At the HSE level, CaSr<sub>3</sub>Ge<sub>2</sub>O<sub>8</sub> (Amm2) shows an average distance from Sr to its 9 nearest neighbors of 2.633 angstrom.